Simulation summary

B3LYP+D3(BJ)-ATM predicts that a two-dimensional structure of ordered GaTe0.25Se0.25S0.5 has a calculated minimum direct energy gap of 2.574 eV. r²SCAN gives MgSiO3 ilmenite (under 2.5 GPa pressure) a conduction-band effective mass of 0.41 m_0. HSE gives cubic LaAlO3 in Pm-3m (at 9 GPa) a calculated minimum direct energy gap of 5.113 eV. Experimentally, LaAlO3 (perovskite, R-3c) at ambient pressure has a band gap of 5.6 eV. PET-OMat-S (machine-learned potential) predicts that CsP2BiSe6 in P2_1 has a cell volume per atom of 32.2 Å3/atom.